Compound & System & Functional & Remark & Result \\
\hline
clean α-quartz SiO$_{2}$(0001) with its dangling bonds closed by Si-O-Si linkages & reaction BCl3 → BCl2* + Cl* (dissociative adsorption), 1.44 nm² cell & r2SCAN+rVV10 & - & change in the cell's outward dipole (at the transition state, from the surface before the step) -0.15 e Å \\
dissociative electron ionisation of isolated MoO$_{2}$HCl to MoO$_{2}$H⁺ + Cl + 2e⁻ (cation rearranged) & - & r2SCAN-D4//ωB97X-D3(BJ) & not checked against measurements & thermochemical threshold energy at 0 K 12.91 eV \\
a-HfO$_{2}$ (6.7 OH/nm²) & inhibitor layer of butyl(dimethylamino)dimethylsilane (bound by SiMe2(nBu)(NMe2) + H* → SiC6H15* + C2H7N), 1.19 nm² cell & r2SCAN+rVV10 & this method missed its lab check on layers' densities and losses; one patch of a glass that a learned potential made & saturation coverage (until sites run out or further molecules gain over 0.7 eV less than the first) 2.5 molecules per nm² \\
low-density non-crystalline InGaZnO$_{4}$ (mass density 4.75 g/cm³) & O atom (neighbours Ga at 2.00 Å (which has 4 O), In at 2.05 Å (4 O), In at 2.09 Å (6 O); 2.55 Å from the defect) at interstitial H (charge -1; as H on metal; nearest metals Ga at 1.7 Å, Zn at 1.8 Å, Ga at 3.1 Å, In at 3.4 Å and In at 3.5 Å) & LAK on r2SCAN geometries & such values missed their lab check; a learned potential made the glass; usually not the lowest form at this charge & quadrupole coupling C_Q of ¹⁷O 5.14 MHz; field-gradient asymmetry η 0.49 \\
isolated Tc⁰–Ru⁰ atom pair & lowest electronic state found, spin-unrestricted & scalar-relativistic r2SCAN & - & expectation value of S² (0.3 Å apart) 0.76; expectation value of S² (0.35 Å apart) 3.76; expectation value of S² (0.4 Å apart) 0.75; expectation value of S² (0.45 Å apart) 1.73; expectation value of S² (0.5 Å apart) 3.78; expectation value of S² (0.6 Å apart) 8.75 \\
gaseous MoH2F2 & name: difluorodihydridomolybdenum & r2SCAN-D4//ωB97X-D3(BJ) & the singlet is spin-contaminated, so the true gap may differ much; a ground state's spin is unsure & electronic energy of the singlet relative to the triplet 0.22 eV \\
COH* → CO* + H* step on ruthenium/silicon-terminated CsCl-type RuSi(110) & - & r2SCAN+rVV10//rev-vdW-DF2 & the same calculation in rev-vdW-DF2 missed its lab check & activation barrier from the adsorbed reactant 0.82 eV \\
Al_Hf–V_O pair at the 180° domain wall lying in the (110) plane of the polar o-phase (Pca2₁) of HfO$_{2}$ & with the tetragonal pattern reversed and the polar layers in register, charge +1, defect at (0, 0, 0) and (0.25, -0.25, 0.25) of the non-polar parent's cell, 3-fold O site, one defect per 73 Å² of wall, wall moving with oxygen crossing the cation plane & LDA on r2SCAN+rVV10 geometries & not checked against measurements; depends on the cell's width & barrier for the same area of wall without the defect 0.271 eV \\
clean ($\bar{1}$11) face of ZrO$_{2}$ in the monoclinic phase & surface O atom (bonded to 2 Zr, and to Zr of the adsorbate; 0.1 Å above the adsorbate-free surface's top heavy atom) beside reacted Zr(NMe2)4 (split into C6H18N3Zr (on O and Zr) and C2H6N (on Zr)), coverage 0.75 per nm² & r2SCAN on r2SCAN+rVV10 geometries & other products may be lower & Bader charge of O (ground state) -1.27 e; Bader charge of O (with the core hole, counting its charge) -0.80 e \\
amorphous In-Ga-Zn oxide (In:Ga:Zn = 2:2:1) & O atom (bonded to 2 In and 1 Ga; 2.54 Å from the defect) at interstitial H (charge -1; as H on metal; nearest metals In at 1.8 Å, In at 2.1 Å, Ga at 3.3 Å, Zn at 3.4 Å and In at 3.6 Å) & LAK on r2SCAN geometries & such values missed their lab check; a learned potential made the glass; usually not the lowest form at this charge & quadrupole coupling C_Q of ¹⁷O 4.99 MHz \\
monoclinic (P21/c) Hf0.5Zr0.5O2 with Ba on 3.12% of the cation sites and compensating vacancies on 1.56% of the O sites & clamped to the polar phase's (111) plane at +2% biaxial strain, in its own lowest orientation, one quasi-random Zr16Hf15BaO63 cell & r2SCAN+rVV10 & - & volume per cation site 33.87 Å³; mean in-plane stress (positive if tensile) -2.0 GPa \\
GaN & platinum substitutional on gallium, net spin 2 μB at charge +1 and 3 μB at charge 0 & HSE06 hybrid DFT & such energies were too low in their lab check & vertical emission energy if radiative (electron capture at charge +1) 1.62 eV; vertical photoionization energy (electron release from charge 0) 2.73 eV; vertical emission energy if radiative (hole capture at charge 0) 0.48 eV; vertical photoionization energy (hole release from charge +1) 1.60 eV \\